Computed values

Calculations on an ordered monolayer of the alcohol C8H18O (R-OH → RO* + H*, R = octyl, H* on a surface anion) on bare hexagonal La2O3(0001) (3.74 molecules per nm², 2 per cell) with r²SCAN+rVV10 on rev-vdW-DF2 geometries (remark: not checked against measurements; includes a rearrangement of the surface) yield a ΔE_rxn per molecule (vs uncoated surface + gas, negative if favourable) of -1.99 eV.
With ωB97M-V/C-PCM//B3LYP-D4, we obtain for the aqueous cleavage of the Ge-O bond of Ge(OH)3-OGe(OH)3 (a cluster model of GeO2) by F⁻ (2 further explicit waters, etchant at 1 mol/L, associative path) (remark: this method missed its lab check) a Gibbs energy of activation at 25 °C taken as the largest increase from the reactants or any preceding minimum of 58.2 kJ mol⁻¹ and a log10 k (Eyring, per bond, k in s⁻¹, 25 °C, 1 M etchant) of 2.6.
With RPBE//r²SCAN+rVV10, we obtain for the reaction O-Zr(NMe2)3* + O3 → O-Zr(NMe2)2(NMeCH2-OOOH)* (oxidant's insertion; following O-H* + Zr(NMe2)4 → O-Zr(NMe2)3* + HNMe2; the grafted Zr is bonded to one O and one OH of the surface) on α-cristobalite SiO2(101) with 4.9 Q3 silanols (single Si-OH) per nm² (1.63 nm² cell) (remark: not checked against measurements; a higher saddle may lie on the way; a lower path may exist; a spin crossing wasn't calculated; one determinant describes ozone poorly; other bonds change too; the starting surface has a lower form) an ETS relative to separated reactants of -0.14 eV and a reverse barrier height Eb,rev of 1.39 eV.
With hybrid DFT (HSE06), we obtain for a Pt-on-Si substitution (Pt_Si) in 3C-silicon carbide (3C polytype, charge -1, spin 3/2, about Td symmetry, nucleus: Si with 4 C at 1.85 to 1.90 Å, 3.1 Å from the atom with the most spin, mean of 12 alike) (remark: the isotropic part lacks core polarization) an A_iso(²⁹Si) of -0.13 MHz and a ²⁹Si dipolar hyperfine coupling T (A∥ = a_iso + 2T) of -0.21 MHz.
Calculations on Zn in place of one Ti atom 1.0 Å below the Si-terminated C49-TiSi2(021) surface (axes a < c < b, Zn relaxes off the site) with RPBE on rescaled rev-vdW-DF2 geometries (remark: the same calculation in rev-vdW-DF2 missed its lab check on pure metals; the real surface would probably be partly covered by its own adatoms) yield a substitution energy E_sub (Zn on the Ti site, elemental solid reference states) of 2.06 eV.
With harmonic transition-state theory on RPBE//rev-vdW-DF2, we obtain for HCOOH* dissociation to COOH* + H* on N(CH3)2/Mo(321) with 3.6 N(CH3)2 species/nm² (1.11 nm² cell) a decadic logarithm of the forward rate coefficient in s⁻¹ at 200 °C of 13.0, a decadic logarithm of the forward rate coefficient in s⁻¹ at 300 °C of 13.1, a decadic logarithm of the forward rate coefficient in s⁻¹ at 400 °C of 13.1 and a log10 of the reverse rate constant in s⁻¹ at 300 °C, per site at unit coverages of 3.4.
With HISS, we obtain for interstitial O near the interface of SiO2 with GaN of either polarity (6.2 Å into the amorphous SiO2 from interface 1, the Ga face, (0001), of GaN against SiO2, bonded to 1 O + 1 Si at charge +1, bonded to 1 Ga + 1 Si at charge -2, Fermi level at the VBM of GaN, against O2 molecules) (remark: one site in one model; not checked against measurements) a defect formation energy in charge state 0 of 1.69 eV.
Calculations on an O atom (bonded to 1 Ga and 3 Zn; 2.86 Å from the defect) at an O vacancy with one H 3.9 Å away (charge -1; as H on metal; the missing O was bonded to 1 Ga and 3 Zn; the metals nearest to the vacant site are Zn at 1.5 Å, Zn at 1.6 Å, Zn at 1.8 Å, Zn at 2.0 Å and Zn at 3.3 Å) in Ga-Zn-O in the amorphous phase (Ga:Zn at. ratio 1:2) with DFT (r2SCAN) (remark: such values missed their lab check; a learned potential made the glass; metals trap two of the electrons, and in HSE06 such forms are almost never as stable as charge +1) yield a C_Q(¹⁷O) of 3.99 MHz and an asymmetry parameter of the nuclear quadrupole interaction of 0.73.
With DLPNO-CCSD(T)/CBS//B3LYP-D4 plus ωB97M-V/SMD solvation, we obtain for the aqueous cleavage of the Si-O bond of Si(OSiH3)F2-OSiH3 (a cluster model of SiO2) by acid hydrolysis with H3O⁺ (2 further explicit waters, etchant at 1 mol/L, an alternative to the lowest path found, associative path) (remark: this method missed its lab check; probably too high, as the hydronium must stay beside the bond) a Gibbs energy of activation at 25 °C taken as the largest increase from the reactants or any preceding minimum of 92.5 kJ mol⁻¹.
With r²SCAN ΔSCF on r²SCAN+rVV10 geometries, we obtain for a Ga atom (bonded to 3 C, and to N of the surface) of intact adsorbed GaMe3 on AlN(10-10) with coadsorbed NH2 and H, one on each first-layer Al and N atom, respectively (coverage 1.08 per nm²) (remark: not checked against measurements) a Ga 2p3/2 binding energy shift relative to Ga bonded to 3 C in gas-phase trimethylgallium of -2.93 eV, an initial-state effect on the Ga 2p3/2 CLBE shift, referenced to Ga bonded to 3 C in GaMe3 vapor of -1.65 eV and a core-hole screening contribution to the Ga 2p3/2 BE shift, referenced to Ga bonded to 3 C in gaseous TMG of -1.28 eV.
Calculations on the reaction Ti(cyclo[CCHCHCHCH])(CH3)2(Cp)* → Ti(CH3)2(Cp)* + cyclo[CCHCHCHCH]* on Si/Ti-terminated Ti5Si3(0001) with rev-vdW-DF2 (remark: the program warned about an electronic state) yield a dTS(Ti-C), breaking bond of 3.16 Å, a magnitude of the imaginary vibrational wavenumber at the saddle point, slab kept rigid of 50 cm-1, a net Bader charge of the adsorbate at the transition state of -0.98 e and a zero-point energy correction to the forward activation energy of -0.02 eV.
With HSE06 at r²SCAN's lattice, we obtain for the O–C complex (O_N–C_N) in boron nitride (space group F-43m, No. 216) (charge 0, Cs symmetry, atom: the defect's C, with 4 B as neighbours) an ωE (stiffest axis, all other atoms clamped) of 1055 cm-1.